DFT results

We ran r2SCAN on Pt_Ti in cubic strontium titanate (Pm3̄m) (remark: this charge state isn't settled) and found that its nearest-neighbour distance dNN of Pt (neighbour: O), charge +4 is 1.92 angstrom, its displacement of Pt from the lattice site in charge state +4 is 0.02 angstrom, its nearest-neighbour distance dNN of Pt (neighbour: O), charge 0 is 1.98 angstrom, its displacement of Pt from the lattice site in charge state 0 is 0.01 angstrom, its nearest-neighbour distance dNN of Pt (neighbour: O), charge -2 is 2.02 angstrom and its displacement of Pt from the lattice site in charge state -2 is 0.00 angstrom.